First-principles data

Calculations on a sheet of SnPb3O4 with r²SCAN+rVV10 (remark: doubtful) yield an electron affinity of 2.48 eV.
Calculations on TiNbAlC(112̄0) in P6₃mc, no. 186 (slab thickness = 7.7 Å) with DFT-PBE yield a mean distance to the nearest neighbour of 2.256 Å, a distance between the film's outermost nuclei of 6.107 Å and a shortest distance between two atoms of 2.039 Å.
With DFT-PBEsol, we obtain for the point defect C_N in BaSrNBr in R3m, no. 160 (site fraction 1/7) a lattice constant a of 4.007 Å, a lattice constant c of 22.71 Å, a mean distance from the doped site to its 6 nearest neighbours of 2.776 Å and a change in volume per atom of 1.358 %.
Calculations on the point defect Cl_O (4-fold site) in SrRuO₃ in Imma, no. 74 (doped with 16.7% chlorine) with SCAN yield a density of states within about 0.4 eV of the Fermi level of 0.731 states/eV per atom, a net spin moment of the cell of 0.000 μB and a largest spin moment on one atom of 0.000 μB.
Calculations on Pt₆CoPdSi₈ in Pm, no. 6 with DFT-PBEsol yield a mean distance from Pd to its 10 nearest neighbours of 2.649 Å and a mean distance from Co to its 10 nearest neighbours of 2.555 Å.
In experiments on SiO2 (amorphous), the electron affinity is 0.9 eV (300 K, approximate). Calculations on the (001) surface plane of stishovite (SiO₂) (slab thickness = 8.0 Å) with DFT-PBE yield an electron affinity of 4.19 eV.
With rigid-ion Morse (force field), we obtain for ZrTiGe₂O₈ in Immm, no. 71 a volume of 10.5 Å³/atom.
Calculations on the (001) surface of Na2S in Pnma (8.3 Å film) with PBE+D4 yield an ionization potential of 3.78 eV.